Formula  Space group  Theory  Ga quadrupolar coupling constant C_Q (absolute value) [MHz]  max. NQR freq. (Ga) [MHz]
RbGaCl4  Pnma  r²SCAN+rVV10  3.35  1.74